Computed values

According to PBEsol ΔSCF on r2SCAN+rVV10 geometries, a surface Ti atom (bonded to 6 O; 1.5 Å below the adsorbate-free surface's top heavy atom) beside intact adsorbed EtCOOH on hydroxylated anatase TiO2(001), with 4.7 terminal OH per nm² (coverage 0.78 per nm²) (remark: the real surface's full reconstruction is left out; its calibration, in a metal, may not carry over; less sure for a transition metal in a compound) has a Ti 2p3/2 core-level binding energy (CLBE, from the surface's pre-adsorption vacuum level, aligned to one measured peak) of 462.65 eV.
At the r2SCAN ΔSCF on r2SCAN+rVV10 geometries level, a Ti atom (in Cl2Ti; bonded to 2 Cl, and to N of the surface) of the adsorbed product of the step TiCl3* → TiCl2* + Cl* (earlier: TiCl4 dissociates at its bond to Cl) on bare TiN(100) (coverage 0.86 per nm²) (remark: its lab check passed, but had no case like this; its calibration, in a metal, may not carry over; the product may have lower forms; less sure for a transition metal in a compound) shows a BE(Ti 2p3/2) relative to the Fermi edge with single-line experimental calibration of 454.24 eV.